a shorted capacitor of wurtzite AlN (0001) between W(110) electrodes, 8 cation planes thick, bcc W strained to fit the film, abrupt single-domain model, polarized from bottom to top, with one N vacancy in the outermost layer at the top interface, one per 42 Å², neutral cell, planes counted from the interface that the polarization points away from by r2SCAN+rVV10 (remark: not checked against measurements) → out-of-plane polar cation-anion offset in cation plane 1 0.60 Å, out-of-plane polar cation-anion offset in cation plane 2 0.59 Å, out-of-plane polar cation-anion offset in cation plane 3 0.60 Å, out-of-plane polar cation-anion offset in cation plane 4 0.60 Å, out-of-plane polar cation-anion offset in cation plane 5 0.60 Å, out-of-plane polar cation-anion offset in cation plane 6 0.60 Å
Sc substituting for one Si atom at a depth of 2.8 Å in Si/Ti-terminated C54-TiSi2(131), axes a < b < c by r2SCAN+rVV10 on rescaled rev-vdW-DF2 geometries (remark: the same calculation in rev-vdW-DF2 missed its lab check on pure metals) → substitution energy (Sc taken from solid Sc, Si returned to solid Si) 0.96 eV, segregation energy (from the like site 4.6 Å deep, negative if this site is favored) -0.10 eV
cubic gallium monoarsenide, B_Ga-V_As complex, net spin 1 μB at charge 0 and 0 μB at charge -1, in a metastable form at charge 0 by DFT-HSE06 (remark: the same atoms are lower as another defect; a lower electronic state was found; the pair isn't bound at some charges; one vibration describes it poorly; such values missed their lab check) → Huang Rhys factor (charge 0, from the geometry of charge -1) 43, effective phonon energy (charge 0, along the 0/-1 configuration coordinate) 8 meV, Huang Rhys factor (charge -1, from the geometry of charge 0) 35, effective phonon energy (charge -1, along the 0/-1 configuration coordinate) 14 meV, emission width at 0 K (hole capture at charge -1) 0.12 eV
formation of H2O and Cd(OH)(OTeH)(H2O)2 from H2O2 and Cd(OH)(TeH)(H2O)2 in aqueous solution, undissociated molecules at 1 mol/L in pure water, no explicit solvent by ωB97M-V/C-PCM//B3LYP-D4 (remark: checked against only a few measurements) → Gibbs energy of reaction at 25 °C -132.1 kJ/mol
F-substituted OH/Si(111) (one OH atop each outermost Si, 0.9 OH per nm² replaced), reaction OH(surface) + HF(g) → F(surface) + H2O(g), 1.15 nm² cell by RPBE//r2SCAN+rVV10 (remark: r2SCAN+rVV10 missed its lab check on metals) → mean reaction energy (from zero up to this coverage) -0.37 eV
elemental rhodium [Fm-3m, cubic], in tension along [211], other stresses relaxed by DFT-PBEsol (remark: past the first instability in r2SCAN) → true tensile stress (at 10% tensile strain) 29.5 GPa, true tensile stress (at 12.5% tensile strain) 31.7 GPa, true tensile stress (at 15% tensile strain) 31.9 GPa, true tensile stress (at 17.5% tensile strain) 31.2 GPa
indium gallium oxide (amorphous, 1 In per 2 Ga), Ga atom (bonded to 4 O; 3.84 Å from the defect) at interstitial H (charge +1; as a hydroxyl; nearest metals Ga at 2.3 Å, Ga at 2.4 Å, In at 2.5 Å, Ga at 3.0 Å and In at 3.0 Å) by LAK on r2SCAN geometries (remark: such values missed their lab check; a learned potential made the glass) → quadrupole coupling C_Q of ⁷¹Ga 14.3 MHz
half-OH, half-H terminated Ge(100)-(2×1) surface (one of each per dimer, every OH on the same side of the row) with Cl in place of 1.6 OH per nm², 1.28 nm² cell by r2SCAN+rVV10 (remark: from a provisional projection) → mean ICOHP of the intact back bonds to Ge before the modification (surface Ge bonded to 1 Cl of the added atoms) -5.08 eV, mean ICOHP of the intact back bonds to Ge after the modification (surface Ge bonded to 1 Cl of the added atoms) -5.01 eV
indium zinc oxide (amorphous, 1 In per 2 Zn), O atom (neighbours Zn at 2.01 Å (which has 4 O), Zn at 2.03 Å (4 O), In at 2.21 Å (6 O), In at 2.23 Å (5 O)), defect-free, quenched sample 2, 1 eV broadening, energy scale calibrated to ZnO's measured peak by LAK with a full core hole on r2SCAN geometries (remark: not checked against measurements; a learned potential made the glass) → peak cross-section of the O K-edge absorption (1st of 3 peaks) 1.02 Mb, peak cross-section of the O K-edge absorption (2nd of 3 peaks) 0.64 Mb, peak cross-section of the O K-edge absorption (3rd of 3 peaks) 0.46 Mb
Si2N2O [Cmc21], interstitial S, in the lowest form on its migration path by DFT-r2SCAN (remark: not checked against measurements) → lowest principal value of the elastic dipole (positive if it expands the crystal) (charge -2, Fermi level at the valence band top) 7.5 eV, middle principal value of the elastic dipole (positive if it expands the crystal) (charge -2, Fermi level at the valence band top) 16.0 eV, highest principal value of the elastic dipole (positive if it expands the crystal) (charge -2, Fermi level at the valence band top) 26.2 eV
untwisted (0°) bilayer of CdCl2 atop HfSe2 with the bottom-to-top stacking sequence AbC BcA, sites lettered from the bottom, anions in capitals, strained to a common lattice by HSE06 on r2SCAN+rVV10 geometries (remark: not checked against measurements) → valence band maximum relative to the vacuum above (at Γ) -6.130 eV, share of the valence band maximum on layer 1 from the bottom 100 %, share of the valence band maximum on layer 2 from the bottom 0.00 %, conduction band minimum relative to the vacuum above (at M) -4.770 eV, share of the conduction band minimum on layer 1 from the bottom 100 %, share of the conduction band minimum on layer 2 from the bottom 0.00 %
clean aluminum (111) surface, ordered monolayer of the alkyne C14H26 (R-C≡CH → RCC* + ½ H2, R = dodecyl), 4.84 molecules per nm², 1 per cell by r2SCAN+rVV10 on rev-vdW-DF2 geometries (remark: not checked against measurements; a thicker slab binds a little more weakly) → reaction energy per molecule (from the uncoated surface and the gas, negative if favourable) -1.39 eV
orthorhombic Hf0.5Zr0.5O2 between TiN(111) electrodes with 5.6 more O per nm², Ti atom (bonded to 1 H at 2.04 Å, 3 N at 2.07 to 2.10 Å and 2 O at 2.16 to 2.38 Å; bonded to the added H; in the electrode's outer plane that the polarization points away from) at H on O's site (1.2 Å outside the electrode's outer plane that the polarization points away from) in a stack by LAK ΔSCF on r2SCAN geometries (remark: atoms' shifts narrowly missed their lab check; one small model of the interface; the oxide has a head-to-head domain wall) → core-level Ti 2p3/2 binding energy (from the Fermi level, calibrated to one measured line) 454.56 eV, core-level Ti 2p binding-energy shift (relative to the mean line inside the electrode without the defect) -0.46 eV
ordered Ga0.75Al0.25P [P-43m, cubic], Cr_i, an ordered alloy by DFT-HSE06 (remark: a lower state may be missing; a less sure level; less sure for a partly filled d or f shell; a charge may not be stable; this method missed its lab check) → transition level above valence band (+2/+1) 0.11 eV, transition level below conduction band (+2/+1) 2.17 eV
wurtzite gallium mononitride, Fe_Ga-Sn_Ga complex, in its lowest form at each charge by DFT-r2SCAN (remark: its two charges lie on unlike sites or axes; not checked against measurements) → transition level above valence band (+1/0) 1.97 eV, pressure coefficient of the transition level's height above the valence band (+1/0) 9 meV/GPa, pressure coefficient of the transition level's depth below the conduction band (+1/0) 26 meV/GPa
indium zinc oxide (amorphous, 5 In per 1 Zn), O atom (bonded to 4 In; 3.04 Å from the defect) at an O vacancy holding two H (charge +2; as one H on metal and a hydroxyl; the missing O was bonded to 2 In and 1 Zn; nearest metals Zn at 1.8 Å, In at 2.2 Å, In at 2.5 Å, In at 3.4 Å and In at 3.4 Å) by HSE06 on r2SCAN geometries (remark: such values missed their lab check; a learned potential made the glass) → quadrupole coupling C_Q of ¹⁷O 2.13 MHz
Pd₁ on the siloxane-bridged α-quartz SiO2(0001) surface by DFT-PBEsol (remark: the same calculation in r2SCAN+rVV10 missed its lab check on barriers) → hopping diffusion barrier in the easiest direction 0.064 eV
trinickel aluminide [Pm-3m, cubic], helium trapped by the nickel vacancy, He next to 4 Al and 8 Ni by RPBE on rescaled r2SCAN geometries (remark: not checked against measurements; run without spin, though r2SCAN would give the crystal moments) → binding energy of interstitial He to the vacancy (positive if they attract, without zero-point energy) 2.31 eV, binding energy of interstitial He to the vacancy (positive if they attract, with zero-point energy from r2SCAN) 2.29 eV
GaAlAs2:Te (P-4m2, 6.25% of As sites, [Te] = 1.4×10²¹ cm⁻³), ordered alloy, periodic array of neutral dopants, at the undoped r2SCAN lattice, no spin-orbit coupling by DFT-r2SCAN (remark: not checked against measurements) → Fermi level above the conduction band edge (undoped host with as many electrons in rigid bands) 0.552 eV, density of states at the Fermi level (undoped host with as many electrons in rigid bands) 7.2e+21 per eV per cm³
amorphous In-Ga-Zn oxide (In:Ga:Zn = 2:1:3), O atom (bonded to 2 In, 1 Ga and 1 Zn; 2.81 Å from the defect) at an O vacancy with one H 3.6 Å away (charge -1; as H on metal; the missing O was bonded to 1 In, 2 Ga and 1 Zn; the metals nearest to the vacant site are Ga at 1.3 Å, In at 1.7 Å, Zn at 2.7 Å, Ga at 3.1 Å and Zn at 3.3 Å) by HSE06 on r2SCAN geometries (remark: such values missed their lab check; a learned potential made the glass; metals trap two of the electrons, and in HSE06 such forms are almost never as stable as charge +1) → quadrupole coupling C_Q of ¹⁷O 2.72 MHz
titanium diboride [P6/mmm, hexagonal], C_i, another low site, C next to 2 B and 3 Ti, 1.61 Å from the nearest ideal B site by DFT-r2SCAN (remark: not checked against measurements) → relative energy (above r2SCAN's most stable site, which has C next to 2 B, host B displaced off the lattice sites; without zero-point energy) 0.14 eV
cleavage of the Si–N bond in the silicon nitride model cluster Si(NH2)(OH)2-N(SiH3)2 by aqueous HF2⁻ in the presence of NH4⁺, 3 further explicit waters, etchant at 1 mol/L, its parts already together, associative path by r2SCAN-D4/SMD//B3LYP-D4 (remark: this method missed its lab check; probably overstates the barrier, as another protonated group would leave first; ωB97M-V's Si-N barriers are far below those from measured etch rates) → Gibbs energy barrier at 25 °C (largest rise from the reactants or any minimum reached first) 33.7 kJ/mol, log10 of the Eyring rate per bond in s⁻¹ (25 °C, 1 mol/L of preassociated etchant) 6.9
oxygen vacancy near the interface between Al2O3 and In-terminated InP(001), 0.1 Å into the amorphous Al2O3 from interface 1, the upper cation-terminated (001) face of InP against Al2O3, at a site bonded to 1 Al + 2 In by DFT-HSE06 (remark: one site in one model; one charge is only metastable; includes a wider rearrangement of the stack; a charge may be bound only by the small cell; this method missed its lab check) → transition level above valence band of InP (0/-1) 1.80 eV, transition level below conduction band of InP (0/-1) -0.47 eV, transition level above valence band of amorphous Al2O3 (0/-1) 3.50 eV, transition level below conduction band of amorphous Al2O3 (0/-1) 1.93 eV, transition level above valence band of InP (-1/-2) 2.15 eV, transition level below conduction band of InP (-1/-2) -0.83 eV
aqueous cleavage of the Si-Si bond of SiH(OH)-SiH2 in the ring SiH(OH)(SiH2)5 (a cluster model of amorphous silicon) by HF, 3 further explicit waters, etchant at 1 mol/L, associative path by r2SCAN-D4/SMD//B3LYP-D4 (remark: this method missed its lab check; the change with temperature is unreliable) → log10 of the Eyring rate per bond in s⁻¹ (80 °C, 1 mol/L of etchant) -0.2